Computed values

Q: What does B2GP-PLYP-D3(BJ)//ωB97X-D3(BJ) give for the gas-phase dissociative electron attachment e⁻ + GaH3(NCMe) → GaH2(NCMe)⁻ (as loosely held pieces) + H (NCMe: acetonitrile) (remark: not checked against measurements)?
A: The thermodynamic energy threshold E_thr at 0 K is 2.40 eV.

Task: estimate the PBE0-D3(BJ)//ωB97X-D3(BJ) result for the gas-phase dissociative electron attachment e⁻ + Rh(MeCp)(C2H4) → Rh(MeCp)⁻ + C2H4 (remark: not checked against measurements).
Answer: thermodynamic energy threshold E_thr at 0 K 1.34 eV

Q: What does ωB97M-V//ωB97X-D3(BJ) give for the gas-phase ion-pair formation e⁻ + Ru(CO)4(PH3) → Ru(CO)3(PH3)⁻ + CO⁺ + e⁻ (remark: not checked against measurements)?
A: The thermodynamic energy threshold E_thr at 0 K is 14.21 eV.

Q: What does PBE0-D3(BJ)//ωB97X-D3(BJ) give for the reaction SiH2(CH=CH2)(g) + e⁻ → SiH2(g) + C2H3⁻(g) (remark: not checked against measurements)?
A: The thermodynamic energy threshold E_thr at 0 K is 2.83 eV.

Q: What does r2SCAN-D4//ωB97X-D3(BJ) give for the gas-phase dissociative ionization e⁻ + P(SiH3)3 → P(SiH3)2 + SiH3⁺ + 2 e⁻ (remark: not checked against measurements)?
A: The thermodynamic energy threshold E_thr at 0 K is 11.27 eV.

Task: estimate the B2GP-PLYP-D3(BJ)//ωB97X-D3(BJ) result for the gas-phase dissociative ionization e⁻ + InMe(vinyl) → In(vinyl)⁺ + CH3 + 2 e⁻ (remark: not checked against measurements).
Answer: thermodynamic energy threshold E_thr at 0 K 8.44 eV

Task: estimate the ωB97M-V//ωB97X-D3(BJ) result for the gas-phase dissociative ionization e⁻ + AuMe → Au + CH3⁺ + 2 e⁻ (remark: not checked against measurements).
Answer: thermodynamic energy threshold E_thr at 0 K 12.24 eV

Q: What does r2SCAN-D4//ωB97X-D3(BJ) give for the gas-phase ion-pair formation e⁻ + ZnEt2 → ZnEt⁻ + C2H5⁺ + e⁻ (remark: not checked against measurements)?
A: The thermodynamic energy threshold E_thr at 0 K is 10.16 eV.

Q: What does ωB97M-V//ωB97X-D3(BJ) give for the gas-phase dissociative electron attachment e⁻ + GaPhCl2 → GaCl2 + Ph⁻ (remark: not checked against measurements)?
A: The thermodynamic energy threshold E_thr at 0 K is 2.55 eV.

Task: estimate the r2SCAN-D4//ωB97X-D3(BJ) result for the gas-phase dissociative electron attachment e⁻ + PH(OMe) → PH + OCH3⁻ (remark: not checked against measurements).
Answer: thermodynamic energy threshold E_thr at 0 K 1.76 eV

Q: What does PBE0-D3(BJ)//ωB97X-D3(BJ) give for the Cl-loss channel forming MoCl3Br⁻ in DEA to gaseous MoCl4Br (remark: not checked against measurements)?
A: The thermodynamic energy threshold E_thr at 0 K is -0.85 eV.

Task: estimate the r2SCAN-D4//ωB97X-D3(BJ) result for the gas-phase dissociative ionization e⁻ + SiH(NMe2)2 → SiH(NMe2) + NMe2⁺ + 2 e⁻ (remark: not checked against measurements; a ground state's spin is unsure; the ion is taken intact, though it has a lower isomer).
Answer: thermodynamic energy threshold E_thr at 0 K 10.85 eV